Within DFT-r2SCAN, the nearest metal to an H on metal at an O vacancy holding one H (charge -1; with two electrons trapped on metals) in non-crystalline In–Ga–Zn oxide with [In]:[Ga]:[Zn] = 3:1:1 (remark: such values missed their lab check; a learned potential made the glass; most sites may ionize in a larger cell; some sites include a lasting rearrangement of the glass; most sites are probably less stable than at charge +1) is found to have an average absolute value of e²qQ/h (C_Q) for ⁷¹Ga at 5 such sites occupied by gallium of 17.6 MHz, a lowest gallium-71 quadrupolar coupling magnitude C_Q across 5 sites where the atom is gallium of 13.0 MHz, a largest magnitude of the ⁷¹Ga quadrupole coupling constant C_Q over 5 sites where the metal is Ga of 25.3 MHz and a standard deviation (1σ) of the magnitude of the ⁷¹Ga quadrupolar coupling constant C_Q over 5 sites where that atom is Ga of 4.9 MHz.
The nearest metal to an H on metal at an O vacancy holding one H (charge +1) in amorphous In-Ga oxide (In:Ga = 3:1) was studied in LAK on r2SCAN geometries (remark: such values missed their lab check; a learned potential made the glass; some sites aren't minima in HSE06; some sites include a lasting rearrangement of the glass), where its average absolute value of e²qQ/h (C_Q) for ⁷¹Ga at 10 such sites occupied by gallium equals 15.7 MHz, its lowest gallium-71 quadrupolar coupling magnitude C_Q across 10 sites where the atom is gallium equals 7.7 MHz, its largest magnitude of the ⁷¹Ga quadrupole coupling constant C_Q over 10 sites where the metal is Ga equals 21.7 MHz, its standard deviation (1σ) of the magnitude of the ⁷¹Ga quadrupolar coupling constant C_Q over 10 sites where that atom is Ga equals 4.3 MHz, its site-averaged size of the nuclear quadrupole coupling constant C_Q of ⁷¹Ga over 7 sites with 3 O and 1 H neighbors equals 15.9 MHz and its site-averaged size of the nuclear quadrupole coupling constant C_Q of ⁷¹Ga over 3 sites with 4 O and 1 H neighbors equals 15.3 MHz.